Mo(NtBu)2(NMe2)2 adsorbed on amorphous SiO2 with 2.1 OSiMe3 and 2.1 OH per nm², molecular adsorption, coverage 0.69 nm⁻²
functional: RPBE-D3//r²SCAN+rVV10
remark: not checked against measurements; one small patch, and a learned potential made the glass; the surface is metastable, as it has a lower form
energy of adsorption, negative when adsorption is favorable: -0.88 eV